Relaxed structures from a DFT study of COS adsorbed on Si(111), with one H on each top Si atom

They can include metastable forms and reference structures, such as a clean host or a free molecule. Learned potentials proposed many of the starting structures, and made any amorphous part.

A slab (CH18OSSi54), relaxed in r2SCAN+rVV10 with the first 27 atoms held:
75
Lattice="11.531 0 0 -5.7655 9.9862 0 0 0 27" pbc="T T F"
H 1.922 1.11 5
H 5.766 1.11 5
H 9.609 1.11 5
H 0 4.438 5
H 3.844 4.438 5
H 7.687 4.438 5
H -1.922 7.767 5
H 1.922 7.767 5
H 5.766 7.767 5
Si 1.922 1.11 6.496
Si 5.766 1.11 6.496
Si 9.609 1.11 6.496
Si 0 4.438 6.496
Si 3.844 4.438 6.496
Si 7.687 4.438 6.496
Si -1.922 7.767 6.496
Si 1.922 7.767 6.496
Si 5.766 7.767 6.496
Si 0 0 7.28
Si 3.844 0 7.28
Si 7.687 0 7.28
Si -1.922 3.329 7.28
Si 1.922 3.329 7.28
Si 5.766 3.329 7.28
Si -3.844 6.657 7.28
Si 0 6.657 7.28
Si 3.844 6.657 7.28
Si 0.002 -0.001 9.63
Si 3.843 -0.001 9.63
Si -1.921 3.329 9.628
Si 1.922 3.329 9.629
Si 5.766 3.329 9.628
Si -3.843 6.659 9.631
Si 0 6.656 9.629
Si 3.844 6.656 9.629
Si 1.922 9.985 9.627
Si 0.001 2.219 10.414
Si 3.845 2.219 10.414
Si 7.688 2.217 10.411
Si -1.921 5.547 10.417
Si 1.923 5.547 10.417
Si 5.767 5.547 10.417
Si -3.843 8.876 10.425
Si 0.001 8.876 10.413
Si 3.845 8.876 10.413
Si 0.001 2.219 12.765
Si 3.845 2.22 12.765
Si 7.689 2.214 12.76
Si -1.921 5.546 12.77
Si 1.923 5.547 12.768
Si 5.767 5.547 12.77
Si -3.842 8.88 12.781
Si 0.003 8.877 12.763
Si 3.844 8.877 12.763
Si 1.924 1.116 13.534
Si 5.767 1.109 13.526
Si 9.612 1.109 13.527
Si 0.002 4.437 13.53
Si 3.846 4.437 13.53
Si 7.689 4.43 13.524
Si -1.915 7.766 13.529
Si 1.924 7.767 13.528
Si 5.763 7.766 13.53
H 1.924 1.136 15.027
H 5.77 1.109 15.022
H 9.609 1.109 15.022
H 0.001 4.436 15.026
H 3.847 4.436 15.026
H 7.689 4.407 15.018
H -1.89 7.765 15.024
H 1.924 7.77 15.024
H 5.739 7.765 15.025
O -3.835 9.059 16.982
C -3.833 7.917 17.176
S 7.701 6.381 17.43

A slab (CH18OSSi54), relaxed in r2SCAN+rVV10 with the first 27 atoms held:
75
Lattice="11.531 0 0 -5.7655 9.9862 0 0 0 27" pbc="T T F"
H 1.922 1.11 5
H 5.766 1.11 5
H 9.609 1.11 5
H 0 4.438 5
H 3.844 4.438 5
H 7.687 4.438 5
H -1.922 7.767 5
H 1.922 7.767 5
H 5.766 7.767 5
Si 1.922 1.11 6.496
Si 5.766 1.11 6.496
Si 9.609 1.11 6.496
Si 0 4.438 6.496
Si 3.844 4.438 6.496
Si 7.687 4.438 6.496
Si -1.922 7.767 6.496
Si 1.922 7.767 6.496
Si 5.766 7.767 6.496
Si 0 0 7.28
Si 3.844 0 7.28
Si 7.687 0 7.28
Si -1.922 3.329 7.28
Si 1.922 3.329 7.28
Si 5.766 3.329 7.28
Si -3.844 6.657 7.28
Si 0 6.657 7.28
Si 3.844 6.657 7.28
Si 0 0.001 9.63
Si 3.844 0.001 9.629
Si 7.687 0 9.629
Si -1.92 3.328 9.63
Si 1.921 3.328 9.631
Si 5.765 3.329 9.628
Si -3.843 6.657 9.627
Si 0.001 6.657 9.629
Si 3.844 6.656 9.628
Si 0.001 2.219 10.425
Si 3.844 2.219 10.417
Si 7.687 2.219 10.413
Si -1.921 5.548 10.413
Si 1.923 5.547 10.417
Si 5.768 5.548 10.414
Si -3.843 8.876 10.413
Si 0.001 8.876 10.416
Si 3.844 8.875 10.413
Si -0.001 2.218 12.783
Si 3.846 2.221 12.769
Si 7.686 2.219 12.763
Si -1.922 5.548 12.763
Si 1.926 5.547 12.769
Si 5.768 5.548 12.763
Si -3.843 8.875 12.763
Si 0.001 8.876 12.768
Si 3.844 8.873 12.763
Si 1.927 1.105 13.53
Si 5.767 1.109 13.529
Si 9.603 1.104 13.526
Si 0.001 4.443 13.529
Si 3.85 4.44 13.532
Si 7.689 4.437 13.527
Si -1.921 7.766 13.527
Si 1.923 7.766 13.529
Si 5.767 7.767 13.527
H 1.94 1.083 15.025
H 5.77 1.11 15.025
H 9.58 1.091 15.02
H 3.864 4.448 15.025
H 7.691 4.436 15.023
H -0.011 4.466 15.024
H -1.923 7.765 15.023
H 1.926 7.768 15.025
H 5.767 7.768 15.023
O 2.09 3.419 16.981
C 1.094 2.86 17.177
S -0.244 2.109 17.434

A slab (CH18OSSi54), relaxed in r2SCAN+rVV10 with the first 27 atoms held:
75
Lattice="11.531 0 0 -5.7655 9.9862 0 0 0 27" pbc="T T F"
H 1.922 1.11 5
H 5.766 1.11 5
H 9.609 1.11 5
H 0 4.438 5
H 3.844 4.438 5
H 7.687 4.438 5
H -1.922 7.767 5
H 1.922 7.767 5
H 5.766 7.767 5
Si 1.922 1.11 6.496
Si 5.766 1.11 6.496
Si 9.609 1.11 6.496
Si 0 4.438 6.496
Si 3.844 4.438 6.496
Si 7.687 4.438 6.496
Si -1.922 7.767 6.496
Si 1.922 7.767 6.496
Si 5.766 7.767 6.496
Si 0 0 7.28
Si 3.844 0 7.28
Si 7.687 0 7.28
Si -1.922 3.329 7.28
Si 1.922 3.329 7.28
Si 5.766 3.329 7.28
Si -3.844 6.657 7.28
Si 0 6.657 7.28
Si 3.844 6.657 7.28
Si 0.001 0 9.629
Si 3.844 -0.001 9.629
Si 7.687 0.001 9.63
Si 1.922 3.328 9.628
Si 5.767 3.327 9.63
Si 9.608 3.328 9.631
Si -3.843 6.657 9.629
Si 0 6.657 9.628
Si 3.845 6.658 9.627
Si 0 2.219 10.417
Si 3.844 2.219 10.414
Si 7.688 2.219 10.425
Si -1.921 5.547 10.417
Si 1.924 5.548 10.411
Si 5.766 5.547 10.413
Si -3.843 8.876 10.416
Si 0 8.875 10.414
Si 3.844 8.876 10.413
Si 0.001 2.219 12.77
Si 3.844 2.218 12.765
Si 7.685 2.216 12.781
Si -1.92 5.547 12.769
Si 1.927 5.549 12.76
Si 5.765 5.548 12.763
Si -3.843 8.876 12.768
Si 0 8.875 12.765
Si 3.845 8.874 12.763
Si 1.924 1.109 13.53
Si 5.76 1.104 13.534
Si 9.612 1.105 13.529
Si 0.008 4.441 13.524
Si 3.845 4.436 13.527
Si 7.686 4.441 13.529
Si -1.92 7.766 13.53
Si 1.923 7.766 13.526
Si 5.766 7.766 13.528
H 1.925 1.11 15.026
H 5.743 1.094 15.027
H 9.626 1.083 15.024
H 3.844 4.439 15.022
H 0.027 4.452 15.018
H 7.675 4.464 15.024
H -1.918 7.766 15.026
H 1.924 7.764 15.022
H 5.764 7.764 15.023
O 7.515 2.129 16.982
C 8.506 2.696 17.176
S -1.691 3.458 17.43
